Compound; Space group; Case; Functional; Remark; Result
Na1 O4 Pt3; Pm-3n, #223; P_O defect, 1 in every 16 substituted; r²SCAN; -; energy of substitution 2.23 eV
Cl1 Sb1 Se1; C2/m, #12; -; r²SCAN+D3(BJ)-ATM; -; formation energy -0.63 eV atom⁻¹
Hf1 Ru1 Sb1; F-43m, #216; Hf_Sb⁰ defect, 24-atom host supercell; LDA; -; density of states N(E) averaged over approximately E_F ± 0.4 eV 0.855 states/eV per atom
Cu1 S4 Sn2; Fd-3m, #227; S_Cu⁰ defect, 28-atom host supercell; vdW-DF2; -; density of states N(E) averaged over approximately E_F ± 0.4 eV 0.264 states/eV per atom
Au4 Pt1 Y5; P4/mmm, #123; (110) surface plane, slab thickness = 10.0 Å; r²SCAN; -; "average distance from each atom to its closest neighbor 2.928 Å; separation of the film's two opposite outermost atomic planes 7.772 Å; shortest nearest-neighbor distance 2.806 Å"
H1 K1 Sn1; Ama2, #40; -; GGA-PBEsol; -; bulk elastic modulus 16 GPa
Ge1 Ni1 Sr2; R3m, #160; -; MACE-MPA-0 (machine-learned potential); -; bulk elastic modulus 29 GPa
C1 Nb1 Ti2; -; (100) surface slab, ~10 Å thick, indexed on the ordered crystal's axes, outermost Ti replaced by Cr; HSE06; -; calculated bandgap energy 0.00 eV
Al6 Ni1 Ru5; P4/mmm, #123; Pd_Ru defect (site 2 of 3), 1 in every 20 substituted; r²SCAN; -; density of states N(E) averaged over approximately E_F ± 0.4 eV 0.570 states/eV per atom
NbPt2; Immm; Sb substituting for Pt, 1 in 18; r²SCAN; doubtful; energy of substitution 1.40 eV
Co1 Cr1 Nb2; P4/mmm, #123; -; BEEF-vdW; -; V/N 14.6 A^3/atom
Ag1 Pd2 Ti2; -; (100) surface slab, ~15 Å thick, indexed on the ordered crystal's axes, outermost Pd replaced by Au; HISS; -; calculated bandgap energy 0.00 eV
Ti5Sn3; P63/mcm; Ta substituting for Ti (15-fold site), 1 in 20; LDA; doubtful: it includes the strain energy of another functional's geometry; energy of substitution 0.82 eV
laitakarite (Bi4Se3); R-3m; Lu substituting for Bi (3-fold site), 1 in 16; r²SCAN+D3(BJ); -; "cell length a 4.280 Å; lattice constant c 39.87 Å; mean distance between the dopant and its 3 nearest neighbours 2.869 Å; per-atom volume change ΔV/V_0 -1.556 %"
As1 B3 P1 Sb1; Cm, #8; (010) surface plane, slab thickness = 5.1 Å; HSE06; -; calculated bandgap energy 0.00 eV
ordered WSe₁.₅Te₀.₅; P2/m, #10; -; r²SCAN+D3(BJ); -; "cell length a 5.799 Å; lattice constant b 3.355 Å; lattice constant c 13.43 Å; density 9.304 g/cm3; average distance from each atom to its closest neighbor 2.558 Å; interaxial angle β in the conventional cell 90.99 deg"
B1 C4 Cu1 N4; P-43m, #215; Ga_B defect, 1 in every 4 substituted; DD-r²SCANH; -; "calculated largest energy gap near the Fermi level 6.137 eV; calculated energy separation between the highest filled and lowest empty states 6.137 eV"
SiSn; P4322; (001) surface, 5.9 Å film, hydrogen-capped; HSE06; -; calculated bandgap energy 2.48 eV
In3GaAl3As7; Imm2; neutral As vacancy (site 5 of 7), 28-atom cell, from the pure elements; PET-OMAD-S (machine-learned potential); -; E_form 2.52 eV
Mg3 O1 Sc6; R-3m, #166; Sc_Mg⁰ defect, 40-atom host supercell; r²SCAN; -; "average nearest-neighbor outward relaxation at the defect site -0.006 Å; greatest distance moved by any host atom 0.056 Å"
Ge2 Ir1 Mg4 Rh1; P-6m2, #187; (11-20) surface plane, slab thickness = 6.4 Å; GGA-PBEsol; doubtful; density of states N(E) averaged over approximately E_F ± 0.2 eV 0.510 states/eV per atom
Al4 As2 Ga1 Sb3; I-4m2, #119; (100) surface plane, slab thickness = 6.3 Å; r²SCAN+SOC; doubtful: it includes the strain energy of another functional's geometry; specific surface energy 0.71 J m-2
Au2 Co1 La5; Pbam, #55; (010) surface plane, slab thickness = 12.4 Å; HSE06; -; work function φ 2.58 eV
ordered Ga₀.₅Al₀.₅P; C2, #5; In_Ga defect (site 3 of 3), 1 in every 9 substituted; SOGGA; doubtful: it includes the strain energy of another functional's geometry; energy of substitution 0.53 eV
Mo6 Nb1 Ta1 Ti1; Fmm2, #42; (100) surface plane, slab thickness = 9.1 Å; r²SCAN; -; "average distance from each atom to its closest neighbor 2.692 Å; separation of the film's two opposite outermost atomic planes 6.950 Å; shortest nearest-neighbor distance 2.649 Å"
Pd3 Ru1 Sc4; P4/mmm, #123; (110) surface plane, slab thickness = 9.1 Å; r²SCAN; -; specific surface energy 1.53 J m-2
Al3 Ni5; Pbam, #55; (100) surface plane, slab thickness = 9.9 Å; GGA-PBEsol; -; work function φ 4.49 eV
Al5 Ru6 W1; Cmmm, #65; -; GGA-PBEsol; without LO-TO splitting; highest phonon wavenumber at q = 0 (without LO–TO splitting) 352 cm-1
LaAg3Zn2; P6/mmm; -; LDA; -; density of states N(E) averaged over approximately E_F ± 0.4 eV 0.545 states/eV per atom
HP2-SiS₂; -; Na_Si defect (site 3 of 3), 1 in every 12 substituted; r²SCAN+D3(BJ); -; "total magnetization of the cell 1 Bohr magnetons; largest single-site spin moment (m_max) 0.278 Bohr magnetons"
C8 Si5 W3; Pm, #6; P_C defect (site 7 of 8), 1 in every 16 substituted; GGA-PBEsol; -; density of states N(E) averaged over approximately E_F ± 0.4 eV 0.357 states/eV per atom
C2 Ge3 Si4 Sn1; Imm2, #44; -; r²SCAN; -; formation energy 0.28 eV atom⁻¹